CeGdH2Cl4 (P-6m2) / r²SCAN+rVV10 / nearest neighbours (Ce–H): 2.24 Å / nearest neighbours (Gd–H): 2.24 Å / nearest neighbours (Gd–Cl): 2.83 Å / nearest neighbours (Ce–Cl): 2.88 Å
BiCuPd<sub>14</sub> (No. 38) / DFT-r2SCAN / nearest neighbours (Pd–Cu): 2.75 Å / nearest neighbours (Pd–Pd): 2.75 Å / nearest neighbours (Pd–Bi): 2.76 Å
YCeS<sub>2</sub>F<sub>2</sub> (No. 99) / DFT-r2SCAN / nearest neighbours (Y–F): 2.47 Å / nearest neighbours (Ce–F): 2.54 Å / nearest neighbours (Y–S): 2.84 Å
OsEr<sub>4</sub>Br<sub>4</sub> (No. 15) / r²SCAN+rVV10 / nearest neighbours (Er–Os): 2.84 Å / nearest neighbours (Er–Br): 2.91 Å
GaNi<sub>3</sub>Ti<sub>4</sub> (No. 166) / DFT-r2SCAN / nearest neighbours (Ti–Ni): 2.45 Å / nearest neighbours (Ti–Ga): 2.69 Å
SnGaAg<sub>6</sub> (No. 123) / DFT-r2SCAN / nearest neighbours (Ag–Ag): 2.88 Å / nearest neighbours (Ag–Ga): 2.88 Å / nearest neighbours (Ag–Sn): 2.93 Å
LaAm<sub>4</sub>O<sub>10</sub>B<sub>3</sub> (No. 8) / DFT-r2SCAN / nearest neighbours (B–O): 1.38 Å / nearest neighbours (La–O): 2.36 Å / nearest neighbours (Am–O): 2.42 Å
Ag<sub>2</sub>Sr<sub>6</sub>NS (No. 14) / r²SCAN+rVV10 / nearest neighbours (Sr–N): 2.60 Å / nearest neighbours (Sr–S): 2.93 Å / nearest neighbours (Sr–Ag): 3.28 Å